DFT results

## K₂Pd(SCN)₄ in P2₁/c
r2SCAN results
average QTAIM atomic volume of K: 21.1 Å3
average QTAIM atomic volume of Pd: 20.7 Å3
average QTAIM atomic volume of C: 11.3 Å3
average QTAIM atomic volume of N: 22.7 Å3
average QTAIM atomic volume of S: 26.2 Å3

## Ag2BiMnS4 in Pmn21
r2SCAN results
average QTAIM atomic volume of Ag: 22.1 Å3
average QTAIM atomic volume of Bi: 26.4 Å3
average QTAIM atomic volume of Mn: 13.2 Å3
average QTAIM atomic volume of S: 27.6 Å3

## Y2Rh4Ga3Ge in P-4m2
r2SCAN results
average QTAIM atomic volume of Y: 15.6 Å3
average QTAIM atomic volume of Rh: 21.3 Å3
average QTAIM atomic volume of Ga: 14.6 Å3
average QTAIM atomic volume of Ge: 16.9 Å3

## TlUCl₆ in C2/m
r²SCAN+rVV10 results
average QTAIM atomic volume of Tl: 32.3 Å3
average QTAIM atomic volume of U: 17.2 Å3
average QTAIM atomic volume of Cl: 31.3 Å3

## MgAuGa₅ in P4/mmm
r2SCAN results
average QTAIM atomic volume of Mg: 6.3 Å3
average QTAIM atomic volume of Au: 24.0 Å3
average QTAIM atomic volume of Ga: 19.9 Å3

## Tl₃YbS₃ in P2₁/m
r²SCAN+rVV10 results
average QTAIM atomic volume of Tl: 32.6 Å3
average QTAIM atomic volume of Yb: 14.4 Å3
average QTAIM atomic volume of S: 27.2 Å3

## LaCo₂BP in I4mm
r2SCAN results
average QTAIM atomic volume of La: 20.6 Å3
average QTAIM atomic volume of Co: 11.5 Å3
average QTAIM atomic volume of B: 11.3 Å3
average QTAIM atomic volume of P: 17.6 Å3

## Ni₈Ge₂As in C2/m
r2SCAN results
average QTAIM atomic volume of Ni: 11.0 Å3
average QTAIM atomic volume of Ge: 12.6 Å3
average QTAIM atomic volume of As: 13.9 Å3

## Cs₂Lu₂Sb₂S in I4/mmm
r²SCAN+rVV10 results
average QTAIM atomic volume of Cs: 42.1 Å3
average QTAIM atomic volume of Lu: 16.3 Å3
average QTAIM atomic volume of Sb: 53.1 Å3
average QTAIM atomic volume of S: 26.3 Å3

## Fe₂Ir₃ in R3̄m
r2SCAN results
average QTAIM atomic volume of Fe: 10.3 Å3
average QTAIM atomic volume of Ir: 15.7 Å3

## GaCl₄ in C2/m
r²SCAN+rVV10 results
average QTAIM atomic volume of Ga: 10.9 Å3
average QTAIM atomic volume of Cl: 31.5 Å3

## Co4Ni2Ir3 in C2/m
r2SCAN results
average QTAIM atomic volume of Co: 10.2 Å3
average QTAIM atomic volume of Ni: 10.4 Å3
average QTAIM atomic volume of Ir: 15.7 Å3

## Ti₃Ir₂Zn₂ in Cmmm
r2SCAN results
average QTAIM atomic volume of Ti: 10.0 Å3
average QTAIM atomic volume of Ir: 21.6 Å3
average QTAIM atomic volume of Zn: 15.5 Å3

## Ca₂MgAg₃Zn₄ in P4̄m2
r2SCAN results
average QTAIM atomic volume of Ca: 15.0 Å3
average QTAIM atomic volume of Mg: 7.7 Å3
average QTAIM atomic volume of Ag: 26.8 Å3
average QTAIM atomic volume of Zn: 21.6 Å3

## C₄H₄O₆Pb in P2₁2₁2₁
r²SCAN+rVV10 results
average QTAIM atomic volume of Pb: 21.1 Å3
average QTAIM atomic volume of H: 3.4 Å3
average QTAIM atomic volume of C: 5.3 Å3
average QTAIM atomic volume of O: 14.5 Å3

## Pd₂Se₃ in Pbcn
r2SCAN results
average QTAIM atomic volume of Pd: 16.6 Å3
average QTAIM atomic volume of Se: 21.8 Å3

## La₃ZnGe in P1̄
r2SCAN results
average QTAIM atomic volume of La: 29.4 Å3
average QTAIM atomic volume of Zn: 27.3 Å3
average QTAIM atomic volume of Ge: 34.0 Å3

## ZrSi₂ in Pnma
r2SCAN results
average QTAIM atomic volume of Zr: 14.0 Å3
average QTAIM atomic volume of Si: 18.5 Å3

## WPd₄ in R3̄m
r2SCAN results
average QTAIM atomic volume of W: 14.3 Å3
average QTAIM atomic volume of Pd: 15.2 Å3

## La2NiPd3Sn4 in P-4m2
r2SCAN results
average QTAIM atomic volume of La: 23.4 Å3
average QTAIM atomic volume of Ni: 17.2 Å3
average QTAIM atomic volume of Pd: 22.6 Å3
average QTAIM atomic volume of Sn: 22.7 Å3

## AgCr₂PaO₈ in I4̄m2
r2SCAN results
average QTAIM atomic volume of Ag: 15.7 Å3
average QTAIM atomic volume of Cr: 7.7 Å3
average QTAIM atomic volume of Pa: 15.2 Å3
average QTAIM atomic volume of O: 14.2 Å3

## Hf₂TiNi₃PdAs₄ in Pm
r2SCAN results
average QTAIM atomic volume of Hf: 13.4 Å3
average QTAIM atomic volume of Ti: 10.4 Å3
average QTAIM atomic volume of Ni: 12.9 Å3
average QTAIM atomic volume of Pd: 18.5 Å3
average QTAIM atomic volume of As: 20.5 Å3

## BiSAt in P21/m
r²SCAN+rVV10 results
average QTAIM atomic volume of Bi: 24.5 Å3
average QTAIM atomic volume of S: 33.2 Å3
average QTAIM atomic volume of At: 49.3 Å3

## Cs₄CaCd₃Br₁₂ in Im3̄m
r²SCAN+rVV10 results
average QTAIM atomic volume of Cs: 39.5 Å3
average QTAIM atomic volume of Ca: 13.1 Å3
average QTAIM atomic volume of Cd: 16.5 Å3
average QTAIM atomic volume of Br: 38.1 Å3